Crystal; Symmetry; Case; Theory; Computed HOMO-LUMO gap [eV]
ordered MgSn0.5Si0.5N2; I-4; neutral Mg self-interstitial, 32-atom simulation cell; PBE0@PBE; 2.164